* MoP (P-6m2), free-standing 0.92 nm diameter [10-10] nanowire, 26 atoms per repeat, as Mo13P13: DFT (r2SCAN) (remark: magnetic here, unlike the bulk, perhaps spuriously; functionals differ widely on its moments) density of states at the Fermi level 0.365 states/(eV atom)
* a-In–Ga–Zn–O with cation ratio In:Ga:Zn = 1:2:1, O atom (bonded to 1 In, 1 Ga and 1 Zn; 2.72 Å from the defect) at an O vacancy holding two H (charge +2; as one H on metal and a hydroxyl; the missing O was bonded to 1 In, 2 Ga and 1 Zn; nearest metals Zn at 1.8 Å, In at 2.0 Å, Ga at 2.4 Å, Ga at 2.8 Å and Ga at 3.2 Å): LAK on r2SCAN geometries (remark: such values missed their lab check; a learned potential made the glass; includes a lasting rearrangement of the glass) quadrupole coupling C_Q of ¹⁷O 4.69 MHz